With PBEsol, we obtain for Ag$_{6}$CdSb [Pmm2, #25] a bulk resistivity at room temperature of 9.9 uOhm cm. Calculations on Cu$_{3}$NbPdTe$_{4}$ [P-43m, #215] with HSE06 yield a calculated smallest direct gap of 1.52 eV. Calculations on (NO$_{2}$)BrF$_{4}$ [C2/m, #12] with r²SCAN+D4 yield a V/N of 14.3 Å3/atom. With PBEsol, we obtain for Zr$_{2}$Si$_{2}$SbTe [P4mm, #99] a minimum eigenvalue of the electron-phonon resistivity tensor ρ$_{e}$-ph at 300 K of 16.17 uOhm cm, a resistivity anisotropy ρ$_{max}$/ρ$_{min}$ of 3.72, a phonon contribution to the electrical resistivity at 77 K (Ziman formula) of 2.47 uOhm cm, a temperature coefficient of the phonon-limited resistivity at 300 K of 0.39 % per K, a Drude transport lifetime τ$_{tr}$ at T = 300 K of 18.9 fs and a ħω_p (PBEsol) of 3.48 eV. With r2SCAN, we obtain for La$_{2}$ThO$_{4}$F$_{2}$ [P-3m1, #164] a net spin moment of 0.00 Bohr magnetons per atom. Calculations on SiICl [P2$_{1}$/m, #11] with r²SCAN+D4 yield a V/N of 33.2 Å3/atom. Calculations on Mg$_{2}$WRe$_{2}$O$_{12}$ [P2$_{1}$/c, #14] with HSE06 yield a calculated electronic band gap of 4.69 eV. With PBEsol, we obtain for YRhSn$_{2}$ [Cmcm, #63] a logarithmic average phonon frequency ω$_{log}$ of 10.7 meV, a λ$_{L}$ (clean limit) of 66 nm, a coherence length ξ of the defect-free superconductor of 731 nm, a relative spread of the superconducting gap Δ$_{k}$ across the Fermi surface of 125 % and a λ × mean-squared phonon energy of 82 meV². With PBEsol, we obtain for CsCl-type MgRh [Pm-3m] a square-wire resistivity ρ (w = 8 nm, T = 300 K) of 13.2 uOhm cm. With r2SCAN, we obtain for ZnHfF6 [P21/c] a V/N of 14.9 Å3/atom. Calculations on La$_{2}$YbY$_{2}$ [R-3m, #166] with r2SCAN yield a V/N of 36.0 Å3/atom. Calculations on RbBaNi$_{2}$H$_{6}$ [Fm-3m, #225] with r2SCAN yield a V/N of 11.2 Å3/atom.